Computed values

Formula & Method & Remark & Result \\
\hline
gas-phase reaction Pt(CH2CHCH2)2 → Pt + CH2CHCH2CH2CHCH2 & ωB97M(2)//PBE0-D3(BJ) & the same calculation in ωB97M-V missed its lab check on main-group barriers; the saddle lies below the separated products; the products need a change of spin & one-step enthalpy of activation, 298 K 226.0 kJ mol⁻¹ \\
gas-phase conversion of ScBr3 to Sc(SiH3)Br2 via silylation by Si2H6 with release of SiH3Br & CCSD(T)//ωB97X-D3(BJ) & not checked against measurements; the saddle lies below the separated products; its basis overbinds saddles with such heavy atoms, so the barrier is probably too low & ΔH‡(298 K) relative to separated reactants on the singlet surface 95.2 kJ mol⁻¹ \\